{"compound": "O_S + V_S (same atomic plane) in a free-standing 2H-MoS2 ML", "method": "HSE06", "remark": "a lower bound, as the guest's own compounds aren't counted; not checked against measurements", "formation energy when neutral (Mo-rich, with O from O2 gas) [eV]": -1.04, "formation energy when neutral (S-rich, with O from O2 gas) [eV]": 1.88}
{"compound": "neighbouring pair of S vacancies, one in the top and one in the bottom S sublayer, in free-standing monolayer 1T-HfS2", "method": "r2SCAN+rVV10", "remark": "depends on the cell's size; not checked against measurements", "formation energy when neutral (from α-S) [eV]": 8.07, "formation energy when neutral (Hf-rich) [eV]": 2.86, "formation energy when neutral (S-rich) [eV]": 8.07}
{"compound": "isolated chromium adatom on an unsupported 2H-WSe2 monolayer", "method": "rev-vdW-DF2", "remark": "not checked against measurements", "formation energy when neutral (from bcc Cr) [eV]": 3.44}
{"compound": "an adatom of Sb on free-standing monolayer 2H-MoTe2", "method": "HSE06", "remark": "not checked against measurements", "formation energy when neutral (from solid Sb) [eV]": 2.41}